VPt [P4/mmm], at 300 K; r2SCAN; frequency below which heat is carried (50%) 103 cm-1; frequency below which heat is carried (90%) 189 cm-1
barium magnesium fluoride (BaMgF₄) [Cmc2₁], at 300 K; r2SCAN; frequency below which heat is carried (50%) 43 cm-1; frequency below which heat is carried (90%) 276 cm-1
Ge₃P₄ [P-43m], at 300 K; r2SCAN; frequency below which heat is carried (50%) 76 cm-1; frequency below which heat is carried (90%) 136 cm-1
HoBi₂O₄Br [P4/mmm], at 600 K; r2SCAN; frequency below which heat is carried (50%) 58 cm-1; frequency below which heat is carried (90%) 315 cm-1
NbPtGa intermetallic [F-43m], at 300 K; r2SCAN; frequency below which heat is carried (50%) 71 cm-1; frequency below which heat is carried (90%) 147 cm-1
strontium lead zirconium oxide (Sr₂PbZrO₆) [P2₁/c], at 600 K; r2SCAN; frequency below which heat is carried (50%) 52 cm-1; frequency below which heat is carried (90%) 227 cm-1
Ba₄Ga₂Te₂S₅ [P4/mbm], at 300 K; r²SCAN+rVV10; frequency below which heat is carried (50%) 33 cm-1; frequency below which heat is carried (90%) 74 cm-1
calcium vanadium oxide (CaV₄O₉) [P4/n], at 600 K; r²SCAN+U; frequency below which heat is carried (50%) 68 cm-1; frequency below which heat is carried (90%) 344 cm-1
MnSnTeO₆ [P-31c], at 600 K; r²SCAN+U; frequency below which heat is carried (50%) 70 cm-1; frequency below which heat is carried (90%) 225 cm-1
Y₂CuGe₄O₁₂ [P-1], at 300 K; r2SCAN; frequency below which heat is carried (50%) 56 cm-1; frequency below which heat is carried (90%) 214 cm-1
lanthanum magnesium palladium oxide (La₂MgPdO₆) [P2₁/c], at 300 K; r2SCAN; frequency below which heat is carried (50%) 53 cm-1; frequency below which heat is carried (90%) 138 cm-1
cesium potassium sodium antimonide (CsKNaSb) [P-3m1], at 300 K; r²SCAN+rVV10; frequency below which heat is carried (50%) 26 cm-1; frequency below which heat is carried (90%) 70 cm-1
zinc tin selenide (Zn₂SnSe₄) [I-42m], at 600 K; r²SCAN+rVV10; frequency below which heat is carried (50%) 36 cm-1; frequency below which heat is carried (90%) 71 cm-1
CuSeO3 [P21/c], at 600 K; r²SCAN+rVV10; frequency below which heat is carried (50%) 49 cm-1; frequency below which heat is carried (90%) 175 cm-1
Mg3Nb6O11 [P-3m1], at 600 K; r2SCAN; frequency below which heat is carried (50%) 80 cm-1; frequency below which heat is carried (90%) 216 cm-1
Li₂TeO₄ [P4₁22], at 600 K; r2SCAN; frequency below which heat is carried (50%) 53 cm-1; frequency below which heat is carried (90%) 124 cm-1
silver palladium fluoride (AgPdF₃) [P2₁/m], at 300 K; r2SCAN; frequency below which heat is carried (50%) 51 cm-1; frequency below which heat is carried (90%) 363 cm-1
FeTi₄(PO₄)₆ [P-1], at 300 K; r²SCAN+U; frequency below which heat is carried (50%) 70 cm-1; frequency below which heat is carried (90%) 280 cm-1
barium thulium zinc oxide (BaTm₂ZnO₅) [Pnma], at 600 K; r2SCAN; frequency below which heat is carried (50%) 51 cm-1; frequency below which heat is carried (90%) 172 cm-1
Sr6YRh(BO3)6 [R-3], at 300 K; r2SCAN; frequency below which heat is carried (50%) 53 cm-1; frequency below which heat is carried (90%) 140 cm-1
LaOSe [Cmce], at 300 K; r2SCAN; frequency below which heat is carried (50%) 54 cm-1; frequency below which heat is carried (90%) 302 cm-1
barium magnesium antimonide (BaMg₂Sb₂) [I4/mmm], at 300 K; r²SCAN+rVV10; frequency below which heat is carried (50%) 52 cm-1; frequency below which heat is carried (90%) 245 cm-1
barium lutetium oxide (BaLu₂O₄) [Cmcm], at 600 K; r2SCAN; frequency below which heat is carried (50%) 68 cm-1; frequency below which heat is carried (90%) 156 cm-1
barium lanthanum bismuth sulfide (Ba₃LaBiS₆) [R-3c], at 600 K; r²SCAN+rVV10; frequency below which heat is carried (50%) 34 cm-1; frequency below which heat is carried (90%) 113 cm-1